{"compound": "Mg2Nb2VO8", "space_group": "C2/c", "method": "r²SCAN+U", "bulk modulus K [GPa]": 151}
{"compound": "Ga1 N4 Sb1 Zn2", "space_group": "Pm", "method": "r²SCAN+rVV10", "E_f [eV atom⁻¹]": -0.1}
{"compound": "Ca1 F1 N1", "space_group": "P2/m", "method": "DFT-r2SCAN", "theoretical density [g/cm3]": 2.67, "E_coh [eV atom⁻¹]": 4.91}
{"compound": "Nb1 O4 Se1", "space_group": "P1", "method": "r²SCAN+rVV10", "theoretical density [g/cm3]": 4.24, "formation energy ΔE_cp relative to the most competing phases [meV per atom]": 48, "E_coh [eV atom⁻¹]": 5.43}